Calculated properties

| Crystal | Symmetry | Case | Method | Remark | Result |
|---|---|---|---|---|---|
| TaN | P-6m2 | WC-type structure, in biaxial tension in (11-20), equal strains in the plane, free along its normal | r²SCAN | - | out-of-plane strain at 12% biaxial strain -4.2 %; out-of-plane strain at 14% biaxial strain -4.8 %; out-of-plane strain at 16% biaxial strain -5.9 % |
| α-cristobalite SiO2 (101) with silanol number α_OH = 4.9 nm⁻² (single silanols) | - | N atom (in C12H16HfN; bonded to 2 H and Hf; accepting 2 H bonds from O) of the adsorbed product of the step O-Hf(MeCp)2(OMe)* + NH3 → O-Hf(MeCp)2(NH2)* + MeOH (earlier: Hf(MeCp)2Me(OMe) binds at O-H and loses Me as CH4), adsorbed at a surface density of 0.61 × 10¹⁴ per cm² | PBEsol ΔSCF on r2SCAN+rVV10 geometries | not checked against measurements; the product may have lower forms | N 1s XPS peak shift in binding energy, referenced to N with 3 bonded H neighbours in NH3 vapour -2.00 eV |
| Ru(0001) + 4.0 Br nm⁻² (terrace) | - | etch step *RuBr + *Br → RuBr2(g) (the Ru is an adatom, and takes Br from the terrace), lateral cell area of 1.01 nm² | r2SCAN+rVV10 | the open-shell product is less sure | zero-point correction to the reaction energy to the separated products -0.03 eV |
| wurtzite GaN | P63mc | interstitial Co, charge +2, spin 3/2, about C3v symmetry | HSE | - | total spin population on the Co atoms 2.53 electrons; total spin population on the Ga atoms 0.04 electrons; total spin population on the N atoms 0.43 electrons |
| WS2 (3 ML, layer sequence AbA BcB CbC) | - | site order: bottom to top, uppercase = anion | rev-vdW-DF2 | not checked against measurements | valence band maximum with respect to the top-surface vacuum level -5.447 eV; conduction-band minimum (CBM) measured from the upper-surface vacuum level -4.243 eV |
| the gas-phase dissociative electron attachment e⁻ + GaH2(NHMe) → GaH(NHMe)⁻ + H | - | - | CCSD(T)//ωB97X-D3(BJ) | not checked against measurements | thermochemical threshold at 0 K 2.24 eV |
| reaction 2 Ni(PF3)4(g) + 1/2 Si2Cl6(g) + 3/2 H2(g) → Ni2Si(s) + 8 PF3(g) + 3 HCl(g) | - | - | ωB97M(2) with measured sublimation enthalpies and rev-vdW-DF2's formation energy of the solid | the same calculation in ωB97M-V missed its lab check | 298 K reaction enthalpy 7.95 eV |
| amorphous-phase InGaZnO4 | - | O atom (bonded to 2 Ga and 2 Zn at 1.96 to 2.09 Å), no defects, quench #6 | HSE06 on r2SCAN geometries | such values missed their lab check; a learned potential made the glass | ¹⁷O quadrupole coupling constant (C_Q) 4.18 MHz |
| free-standing (-111) slab of monoclinic (P21/c) HfO2 with 6 cation layers | - | 1 substitutional Ba (Hf site, central layers) and 1 V_O per 44 Å² supercell, clean slab | r2SCAN+rVV10 | not checked against measurements; the k-mesh can miss a band edge | higher of the two faces' vacuum levels minus the valence band edge energy 6.87 eV; ionisation energy I measured to the lower of the slab's two vacuum levels 6.50 eV; EA (higher-vacuum-level surface) 3.03 eV; electron affinity E_ea of the termination with the lower vacuum energy 2.66 eV; calculated bandgap (counting any surface states) 3.8 eV |
| Σ43 (335)[1-10] symmetric tilt grain boundary in fcc Au | - | - | r2SCAN + Landauer transport | this method missed its lab check; a lower structure may exist | ASR (area-specific resistance) 0.200 fΩ m²; 1 − T̄ (T̄ = mean electron transmission probability) 14.6 %; specific Landauer conductance (per unit area) 0.7323 ×10¹⁵ S/m² |
| Rh3Pb2S2 | R-3m | r2SCAN structure | r2SCAN + Boltzmann transport with a constant mean free path | this method missed its lab check | ordinary R_H (B ∥ a, B → 0, 295 K) -6.53 ×10⁻¹⁰ m³/C; ordinary Hall coefficient R_0 in the low-field limit (T = 295 K, H ∥ c, negative for electrons) -2.96 ×10⁻¹⁰ m³/C; direction-averaged initial slope dρ_H/dB of the ordinary Hall resistivity at 295 K (negative if electron-like) -5.34 ×10⁻¹⁰ m³/C |
| gas-phase ion-pair process e⁻ + Pd(PF3)2 → Pd(PF3)⁺ + PF3⁻ + e⁻ | - | - | r2SCAN-D4//ωB97X-D3(BJ) | not checked against measurements | thermochemical threshold at 0 K 10.18 eV |
| gaseous AlMe2(CH2SiMe3) | - | name: dimethyl(trimethylsilylmethyl)aluminium | ωB97M-V//ωB97X-D3(BJ) | the ion is at best metastable | weight of Al-centered 3p orbitals in the relaxed anion's excess-electron orbital 59 %; weight of Al-centered 3s orbitals in the relaxed anion's excess-electron orbital 13 %; weight of H-centered 1s orbitals in the relaxed anion's excess-electron orbital 7 %; weight of C-centered 2p orbitals in the relaxed anion's excess-electron orbital 4 %; share of the attached electron's orbital in the relaxed anion not accounted for by the isolated atoms' occupied shells 11 %; root-mean-square radius of the excess electron's orbital at the optimized anion geometry 2.6 Å |
| Rb dissolved interstitially in low-k organosilicate glass (SiCOH) with two CH3 groups for every three Si | - | for q = +1, averaged over cells with only the lowest-energy site of each counted | r²SCAN | the glass is a bond-switching model | Q_B(Rb) 0.92 e; net spin moment 0 μB |
| Cl at the coincidence interface of Ir(111) with Al-terminated α-Al2O3(0001) | - | most stable site, one solute atom per 0.77 nm², matched at 3:1 surface cells, rotated by 30°, Al2O3 strained by -1.1% and -1.1% | r²SCAN | an idealized interface, with no sites tried inside the Al2O3 | r_min(Cl–Ir) measured from the solute 2.28 Å; r_min(Cl–O) measured from the solute 2.53 Å; r_min(Cl–Al) measured from the solute 2.79 Å; Bader charge on the Cl solute atom -0.39 e; V_Voronoi of the Cl solute 15.6 Å^3 |
| clean, flat bcc Mo(100) surface | - | (1×1) surface cell | PBEsol + Boltzmann transport | the same calculation in r2SCAN missed its lab check; the bare face reconstructs in a wider cell | surface diffuseness 1 − p (0 = fully specular) 0.718; surface-scattering contribution to the resistivity–thickness product per surface, thick-film limit 8.80 μΩ cm nm; 1 - p, unrelaxed (0 for a specular surface) 0.651; thickness-normalised excess resistivity Δρ·d for one surface of a thick film, 100% diffuse scattering 12.25 μΩ cm nm |
| gas-phase dipolar dissociation e⁻ + BH2(NH3) → BH2⁻ + NH3⁺ + e⁻ | - | - | PBE0-D3(BJ)//ωB97X-D3(BJ) | not checked against measurements; a ground state's spin is unsure | thermochemical threshold at 0 K 11.05 eV |
| amorphous In-Zn mixed oxide with a molar In-to-Zn ratio of 1:2 | - | O atom (bonded to 3 Zn; 2.81 Å from the defect) at an O vacancy holding two H (charge 0; as two H on metals; the missing O was bonded to 4 In; nearest metals In at 2.3 Å, In at 2.6 Å, In at 2.6 Å, In at 2.8 Å and Zn at 3.0 Å) | r²SCAN | such values missed their lab check; a learned potential made the glass | ¹⁷O quadrupole coupling constant (C_Q) 3.60 MHz; electric field gradient asymmetry parameter 0.04 |
| β-Si3N4(0001) with 6.0 NH2/nm² and 6.0 NH/nm² | - | band of the symmetric N-H stretch of weakly hydrogen-bonded NH2 bonded to Si (2 modes per cell) at the reacting site before the step N-H* + SiMe3Cl → N-SiMe3* + HCl, lateral cell size 1.5 nm² | GGA-PBEsol | - | avg. bond length (stretching bonds) 1.023 Å |
| decomposition of Ti(CH3)2* into Ti(CH3)* + CH3* on the Si-terminated (021) facet of TiSi2 in the C49 structure (cell axes a < c < b) | - | - | rev-vdW-DF2 | this method puts whole depositions too far uphill; a bond is so stretched that an adsorbate may be little more than its pieces | ΔE_rxn (species adsorbed separately) -0.64 eV |
| 4H-SiC | P6_3mc | (O_{C} + As_{Si}) complex, 4H polytype, charge +2, spin 1/2, on the hexagonal site of C and the quasi-cubic site of Si, about Cs symmetry, nucleus: C with 3 Si at 1.89 to 1.90 Å and 1 As at 1.90 Å, 1.9 Å from the atom with the most spin | PBEsol on HSE06 geometries | - | A_iso(¹³C) 7.04 MHz; dipolar ¹³C hyperfine coupling constant T (A∥ = a_iso + 2T) 8.41 MHz; integrated spin magnetization in the atom's Voronoi volume 0.080 electrons |
| AlMe2(OiPr) adsorbed on bare bixbyite In2O3(111) | - | coverage 0.56 per nm², intact | r2SCAN+rVV10 | at best metastable, as a reacted form is lower in r2SCAN+rVV10 | adsorbate net charge from Bader analysis 0.09 e; shift in the local vacuum level above the surface upon adsorption 0.08 eV |
| the gas-phase dissociative electron attachment e⁻ + GaMe2(CF3) → GaMe(CF3)⁻ + CH3 | - | - | r2SCAN-D4//ωB97X-D3(BJ) | not checked against measurements | thermochemical threshold at 0 K 1.26 eV |
| hydroxylated MgO(111), with 13.1 bridging OH per nm² | - | band of the O-H stretch of OH bonded to three Mg (4 modes per cell) at the reacting site before the step O-H* + SiMe3(NMe2) → O-SiMe3* + HNMe2, lateral cell size 0.9 nm² | GGA-PBEsol | - | avg. bond length (stretching bonds) 0.963 Å |